Simulation summary

When a Ga dangling bond (backed by two As and one O) with Si in place of the Ga near the interface of Al2O3 on Ga-terminated GaAs(001) (in GaAs, 0.5 Å from the lower cation-terminated GaAs(001)/Al2O3 interface (no. 2)) is calculated with HSE06 (remark: one site in one model; a hybrid's energy for a metal is a doubtful reference; not checked against measurements), the passivation reaction energy (negative if exothermic) exchanging atoms with Si and α-Ga (Fermi level at mid-gap of GaAs) is 0.28 eV.